First-principles data

zinc blende boron nitride, Ni substituting for B (Ni_{B}), charge -1, spin 1, about Cs symmetry, nucleus: B with 4 N at 1.49 to 1.59 Å, 2.56 Å from the atom with the most spin; r²SCAN on HSE06 geometries (remark: in a test radical the isotropic part was over 25% off the all-electron value); isotropic ¹¹B hyperfine coupling a: 3.97 MHz; axial ¹¹B hyperfine coupling b (A∥ = a + 2b): 1.22 MHz